DFT results

When V6Mo5Ir (Immm) is calculated with the Boltzmann equation for a metal (r2SCAN, scaled by Ziman's formula, with PBEsol's spin-orbit correction), the phonon-limited resistivity at 77 K from the Ziman formula (r2SCAN, including any spin-orbit correction) is 0.91 μΩ-cm.
We ran the Boltzmann equation for a metal (r2SCAN, scaled by Ziman's formula, with PBEsol's spin-orbit correction) on WRu7 (P-6m2) and found that its phonon-limited resistivity at 77 K from the Ziman formula (r2SCAN, including any spin-orbit correction) is 1.70 μΩ-cm.
We ran the Boltzmann equation for a metal (r2SCAN, scaled by Ziman's formula, with PBEsol's spin-orbit correction) on Hf4RhHg (P4/mmm) and found that its phonon-limited resistivity at 77 K from the Ziman formula (r2SCAN, including any spin-orbit correction) is 6.71 μΩ-cm.
We ran the Boltzmann equation for a metal (r2SCAN, scaled by Ziman's formula, with PBEsol's spin-orbit correction) on Hf2Zr2N3 (C2/m) and found that its phonon-limited resistivity at 77 K from the Ziman formula (r2SCAN, including any spin-orbit correction) is 3.69 μΩ-cm.
We ran the Boltzmann equation for a metal (r2SCAN, scaled by Ziman's formula, with PBEsol's spin-orbit correction) on D024 HfPt3 and found that its phonon-limited resistivity at 77 K from the Ziman formula (r2SCAN, including any spin-orbit correction) is 3.91 μΩ-cm.
We ran the Boltzmann equation for a metal (r2SCAN, scaled by Ziman's formula, with PBEsol's spin-orbit correction) on Sc4NiPt2 (R-3m) and found that its phonon-limited resistivity at 77 K from the Ziman formula (r2SCAN, including any spin-orbit correction) is 3.96 μΩ-cm.
When TaW (Pm-3m) is calculated with the Boltzmann equation for a metal (r2SCAN, scaled by Ziman's formula, with PBEsol's spin-orbit correction), the phonon-limited resistivity at 77 K from the Ziman formula (r2SCAN, including any spin-orbit correction) is 1.08 μΩ-cm.
We ran the Boltzmann equation for a metal (r2SCAN, scaled by Ziman's formula, with PBEsol's spin-orbit correction) on NiAs-type ScTe (P63/mmc) and found that its phonon-limited resistivity at 77 K from the Ziman formula (r2SCAN, including any spin-orbit correction) is 7.18 μΩ-cm.
When HfGe (Pnma) is calculated with the Boltzmann equation for a metal (r2SCAN, scaled by Ziman's formula, with PBEsol's spin-orbit correction), the phonon-limited resistivity at 77 K from the Ziman formula (r2SCAN, including any spin-orbit correction) is 7.36 μΩ-cm.
When TaGe (P2_13) is calculated with the Boltzmann equation for a metal (r2SCAN, scaled by Ziman's formula, with PBEsol's spin-orbit correction), the phonon-limited resistivity at 77 K from the Ziman formula (r2SCAN, including any spin-orbit correction) is 3.73 μΩ-cm.
We ran the Boltzmann equation for a metal (r2SCAN, scaled by Ziman's formula, with PBEsol's spin-orbit correction) on Ir3Zn (Imm2) and found that its phonon-limited resistivity at 77 K from the Ziman formula (r2SCAN, including any spin-orbit correction) is 2.42 μΩ-cm.
When Hf3Cu4Ge2 (P-62m) is calculated with the Boltzmann equation for a metal (r2SCAN, scaled by Ziman's formula, with PBEsol's spin-orbit correction), the phonon-limited resistivity at 77 K from the Ziman formula (r2SCAN, including any spin-orbit correction) is 10.92 μΩ-cm.
We ran the Boltzmann equation for a metal (r2SCAN, scaled by Ziman's formula, with PBEsol's spin-orbit correction) on rock-salt SnAs (Fm-3m) and found that its phonon-limited resistivity at 77 K from the Ziman formula (r2SCAN, including any spin-orbit correction) is 1.75 μΩ-cm.
When Pt2InBi (P-6m2) is calculated with the Boltzmann equation for a metal (r2SCAN, scaled by Ziman's formula, with PBEsol's spin-orbit correction), the phonon-limited resistivity at 77 K from the Ziman formula (r2SCAN, including any spin-orbit correction) is 3.42 μΩ-cm.
When Ta3SiC (Cmcm) is calculated with the Boltzmann equation for a metal (r2SCAN, scaled by Ziman's formula, with PBEsol's spin-orbit correction), the phonon-limited resistivity at 77 K from the Ziman formula (r2SCAN, including any spin-orbit correction) is 6.80 μΩ-cm.
We ran the Boltzmann equation for a metal (r2SCAN, scaled by Ziman's formula, with PBEsol's spin-orbit correction) on BaInSn (P6_3/mmc) and found that its phonon-limited resistivity at 77 K from the Ziman formula (r2SCAN, including any spin-orbit correction) is 26.80 μΩ-cm.
We ran the Boltzmann equation for a metal (r2SCAN, scaled by Ziman's formula, with PBEsol's spin-orbit correction) on Hf4GaGe (I422) and found that its phonon-limited resistivity at 77 K from the Ziman formula (r2SCAN, including any spin-orbit correction) is 5.60 μΩ-cm.
We ran the Boltzmann equation for a metal (r2SCAN, scaled by Ziman's formula, with PBEsol's spin-orbit correction) on Hf2PSe2 (R-3m) and found that its phonon-limited resistivity at 77 K from the Ziman formula (r2SCAN, including any spin-orbit correction) is 10.14 μΩ-cm.
When Y3Pd2Au3 (P4/mmm) (spin-orbit: if heavy) is calculated with the Boltzmann equation for a metal (r2SCAN, scaled by Ziman's formula, with PBEsol's spin-orbit correction), the phonon-limited resistivity at 77 K from the Ziman formula (r2SCAN, including any spin-orbit correction) is 4.07 μΩ-cm.
We ran the Boltzmann equation for a metal (r2SCAN, scaled by Ziman's formula, with PBEsol's spin-orbit correction) on Ti3CBi (Cmcm) and found that its phonon-limited resistivity at 77 K from the Ziman formula (r2SCAN, including any spin-orbit correction) is 7.57 μΩ-cm.
We ran the Boltzmann equation for a metal (r2SCAN, scaled by Ziman's formula, with PBEsol's spin-orbit correction) on Si5Te6 (R-3m) and found that its phonon-limited resistivity at 77 K from the Ziman formula (r2SCAN, including any spin-orbit correction) is 10.28 μΩ-cm.
We ran the Boltzmann equation for a metal (r2SCAN, scaled by Ziman's formula, with PBEsol's spin-orbit correction) on Sc3Te2Se2 (C2/m) (spin-orbit: if heavy) and found that its phonon-limited resistivity at 77 K from the Ziman formula (r2SCAN, including any spin-orbit correction) is 11.33 μΩ-cm.
We ran the Boltzmann equation for a metal (r2SCAN, scaled by Ziman's formula, with PBEsol's spin-orbit correction) on hexagonal tantalum disilicide and found that its phonon-limited resistivity at 77 K from the Ziman formula (r2SCAN, including any spin-orbit correction) is 3.42 μΩ-cm.
When CaPtGa (Pnma) is calculated with the Boltzmann equation for a metal (r2SCAN, scaled by Ziman's formula, with PBEsol's spin-orbit correction), the phonon-limited resistivity at 77 K from the Ziman formula (r2SCAN, including any spin-orbit correction) is 8.21 μΩ-cm.
When Mg7Tl2 (P-31m) is calculated with the Boltzmann equation for a metal (r2SCAN, scaled by Ziman's formula, with PBEsol's spin-orbit correction), the phonon-limited resistivity at 77 K from the Ziman formula (r2SCAN, including any spin-orbit correction) is 3.05 μΩ-cm.
We ran the Boltzmann equation for a metal (r2SCAN, scaled by Ziman's formula, with PBEsol's spin-orbit correction) on Y2Pt2In (P4/mbm) and found that its phonon-limited resistivity at 77 K from the Ziman formula (r2SCAN, including any spin-orbit correction) is 10.36 μΩ-cm.
We ran the Boltzmann equation for a metal (r2SCAN, scaled by Ziman's formula, with PBEsol's spin-orbit correction) on SbTeSe4 (P2/m) and found that its phonon-limited resistivity at 77 K from the Ziman formula (r2SCAN, including any spin-orbit correction) is 46.45 μΩ-cm.
We ran the Boltzmann equation for a metal (r2SCAN, scaled by Ziman's formula, with PBEsol's spin-orbit correction) on ordered Ba0.5Ca0.5Sn (Cmcm) and found that its phonon-limited resistivity at 77 K from the Ziman formula (r2SCAN, including any spin-orbit correction) is 25.17 μΩ-cm.
We ran the Boltzmann equation for a metal (r2SCAN, scaled by Ziman's formula, with PBEsol's spin-orbit correction) on HfTiCN (R3m) and found that its phonon-limited resistivity at 77 K from the Ziman formula (r2SCAN, including any spin-orbit correction) is 1.05 μΩ-cm.
When ZrW7 (Im-3m) is calculated with the Boltzmann equation for a metal (r2SCAN, scaled by Ziman's formula, with PBEsol's spin-orbit correction), the phonon-limited resistivity at 77 K from the Ziman formula (r2SCAN, including any spin-orbit correction) is 0.77 μΩ-cm.
We ran the Boltzmann equation for a metal (r2SCAN, scaled by Ziman's formula, with PBEsol's spin-orbit correction) on Th2PbC (R-3m) and found that its phonon-limited resistivity at 77 K from the Ziman formula (r2SCAN, including any spin-orbit correction) is 12.10 μΩ-cm.
When AlB2-type tantalum diboride (P6/mmm) is calculated with the Boltzmann equation for a metal (r2SCAN, scaled by Ziman's formula, with PBEsol's spin-orbit correction), the phonon-limited resistivity at 77 K from the Ziman formula (r2SCAN, including any spin-orbit correction) is 2.01 μΩ-cm.